Compound, Space group, System, Method, Remark, Volume per atom [A^3/atom]
LuLaO3, No. 11, (001) in-plane biaxial strain of +1%, PBEsol, -, 14
Cu2Sc3GaO8, R-3m, -1.5% biaxial strain in the (11-20) plane, PBE, -, 12
LaBaLiTeO6, No. 216, under 4 GPa pressure, PBEsol, -, 12
HfZr2Ti3N6, Cm, -3% biaxial strain in the (001) plane, r2SCAN, -, 10
AlB3N4, No. 44, under 4 GPa pressure, rVV10, -, 9
ordered Sn0.25Si0.75C, No. 156, (0001) in-plane biaxial strain of +1.5%, LAK, -, 12
In4Te2SeS, P3m1, P3m1 order with 12% unlike pairs, LDA, -, 30
HgPbSSe, No. 25, -, PBEsol, -, 32
Pt6GeSi2, No. 189, uniaxial [11-20] strain of -1%, PET-OMat-S (machine-learned potential), -, 15
Mn2NBr, No. 166, -, PBE, not the ground state, 14
PtSiCSn, No. 160, under 16 GPa pressure, optB88-vdW, -, 14
Ta6GaSn, P-6m2, -, PBE, -, 18
AlIn2As2Sb, No. 44, -, r2SCAN, -, 29
LiSiH3O3, No. 33, -, PBE+D3(BJ), -, 10
AlGaInP3, No. 156, (0001) in-plane biaxial strain of +2%, r2SCAN, -, 23
Y2GaBAs4, No. 6, -, PET-MAD-S 1.6 (machine-learned potential), -, 22